compound, symmetry, system, functional, remark, isotropic ¹³⁹La hyperfine coupling a [MHz], axial ¹³⁹La hyperfine coupling b (A∥ = a + 2b) [MHz]
hexagonal La2O3, -, "(Va(O) + N(O)) complex, charge 0, spin 1/2, on the O site with 6 La at a mean 2.73 Å and the O site with 4 La at a mean 2.39 Å, about Cs symmetry, nucleus: La with 6 O at 2.36 to 2.85 Å and 1 N at 2.41 Å, 5.49 Å from the atom with the most spin", DD-PBE0 on HSE06 geometries, the isotropic part lacks core polarization, 13.5, 0.15
α-Al2O3, R-3c, "La on Al's site next to Zr on Al's site, charge 0, spin 1/2, about C3 symmetry, nucleus: La with 9 O at 2.15 to 2.95 Å, part of the defect, 3.04 Å from the atom with the most spin", r2SCAN on HSE06 geometries, hardly checked against measurements for such a metal; the isotropic part lacks core polarization, 18.5, 4.58
m-HfO2, -, "(Cu(i) + La(Hf)) complex, charge +1, spin 1/2, about C1 symmetry, nucleus: La with 7 O at 2.23 to 2.46 Å, part of the defect, 3.07 Å from the atom with the most spin", r2SCAN on HSE06 geometries, hardly checked against measurements for such a metal; the isotropic part lacks core polarization, -5.45, 0.76
ordered Hf0.5Zr0.5O2, #7, "(La(Zr) + La(Zr)) complex, polar orthorhombic phase, Hf and Zr in alternate (001) planes, charge -1, spin 1/2, about C1 symmetry, nucleus: La with 8 O at 2.30 to 2.85 Å, part of the defect, 2.3 Å from the atom with the most spin", DD-PBE0 on HSE06 geometries, this charge is never the stable one; the isotropic part lacks core polarization, 102, 53.3
zircon-type HfSiO4, -, "(Y(Hf) + La(Hf)) complex, charge 0, spin 1, about C1 symmetry, nucleus: La with 8 O at 2.29 to 2.48 Å, part of the defect, 4.84 Å from the atom with the most spin", DFT-HSE06, the defect's images may have set the spin's place; the isotropic part lacks core polarization, 22.1, 16.4